First-principles data

crystal	case	functional	remark	result
Co(NO)(ads) → Co(ads) + NO(ads) on CoSi(100) with mixed Co/Si termination	-	r²SCAN+rVV10//rev-vdW-DF2	the same calculation in rev-vdW-DF2 missed its lab check; the energy of spin polarization is rev-vdW-DF2's; an earlier saddle may be higher; the slab's lower magnetic state isn't used	activation barrier from the adsorbed reactant 0.84 eV
a-HfO2 with a surface OH coverage of 6.7 per nm²	reaction O-[C3H9Si]* + Hf(NMe2)4 → O-Hf(NMe2)3* + [C3H9Si]NMe2 (Hf(NMe2)4 = tetrakis(dimethylamido)hafnium) at a full inhibitor layer of chlorotrimethylsilane (bound by SiMe3Cl + H* → SiC3H9* + HCl; 2.5 per nm²), supercell area of 1.19 nm²	ωB97M-V//r²SCAN+rVV10	not checked against measurements; one patch of a glass that a learned potential made; other bonds change too	reaction energy (from the separated reactants to the adsorbed products) -0.48 eV; reaction energy (from the separated reactants to the separated products) -0.19 eV
the reaction Co(CH3CH(CH3)NC(CH2)NCH(CH3)CH3)* → Co* + CH3CH(CH3)NC(CH2)NCH(CH3)CH3* on Si-terminated CoSi2(111)	-	harmonic transition-state theory on r²SCAN+rVV10//rev-vdW-DF2	the same calculation in rev-vdW-DF2 missed its lab check on barriers; the saddle has no imaginary mode on a rigid slab; DFT didn't follow the whole path; the saddle is mainly another motion than the bond's breaking	log10 of the forward rate constant in s⁻¹ (200 °C) -2.5; log10 of the forward rate constant in s⁻¹ (300 °C) 0.2; log10 of the forward rate constant in s⁻¹ (400 °C) 2.2; log10 of the backward rate constant in s⁻¹ (300 °C, per site at unit coverages) -1.8
the reaction cyclo[C(CHCH2)CHCHCHCHCH]* → cyclo[C(CHCH)CHCHCHCHCH]* + H* on Mo(111)	-	optB88-vdW//rev-vdW-DF2	the same calculation in rev-vdW-DF2 missed its lab check	activation barrier from the adsorbed reactant 0.84 eV; energy of the transition state relative to the gas-phase reactant -2.12 eV